Computed values

tetragonal HfO₂(001)/BaSnO₃(100) interface; r²SCAN+rVV10 with HSE06 band edges; VBO (HfO₂ relative to BaSnO₃): -0.954 eV; CBO (HfO₂ relative to BaSnO₃): 2.77 eV
SeO₂(100)/GdTaO₄(001) interface; r²SCAN+rVV10 with HSE06 band edges (remark: 4f levels left out); VBO (SeO₂ relative to GdTaO₄): -0.378 eV; CBO (SeO₂ relative to GdTaO₄): -0.963 eV
LiZnP(110)/Si(110) interface, lattice match 3; r²SCAN+rVV10 with HSE06 band edges; VBO (LiZnP relative to Si): -0.381 eV; CBO (LiZnP relative to Si): 0.355 eV
Fm-3m K2PtCl6(100) on R-3c IrF3(10-11); r²SCAN+rVV10 with HSE06 band edges; VBO (K₂PtCl₆ relative to IrF₃): -0.920 eV; CBO (K₂PtCl₆ relative to IrF₃): -1.23 eV